## Fe-Ru-Ni compound Fe2Ru3Ni3 (space group Pmmm, no. 47), -1.2% [010] uniaxial strain
DFT (PBEsol) results
a: 3.584 angstrom
b lattice parameter: 3.572 angstrom
c-axis lattice parameter: 7.315 angstrom
ρ_calc: 10.48 g/cm³
⟨dNN⟩: 2.530 angstrom
smallest first-neighbour distance of nickel: 2.530 angstrom

## Au-Ag-Ga compound AuAgGa2 (space group Fm-3m, no. 225), external pressure of 6 GPa
DFT (PBE) results
a: 6.465 angstrom
ρ_calc: 10.92 g/cm³
⟨dNN⟩: 2.799 angstrom
smallest first-neighbour distance of silver: 2.799 angstrom
distance from Ag to its farthest first-shell neighbor: 2.799 angstrom
relative volume change: -6.824 %

## WMoS2Se2 (space group P3m1), -1.5% biaxial strain in the (0001) plane
PBE+D3(BJ) results
a: 3.165 angstrom
c-axis lattice parameter: 12.48 angstrom
ρ_calc: 7.698 g/cm³
⟨dNN⟩: 2.438 angstrom
smallest first-neighbour distance of molybdenum: 2.393 angstrom
distance from Mo to its farthest first-shell neighbor: 2.515 angstrom

## HfPtGe (space group P-62m), at 2 GPa
DFT (PBEsol) results
a: 6.667 angstrom
c-axis lattice parameter: 3.857 angstrom
ρ_calc: 14.97 g/cm³
⟨dNN⟩: 2.597 angstrom
avg. NN distance at the Pt site (12 neighbors): 2.865 angstrom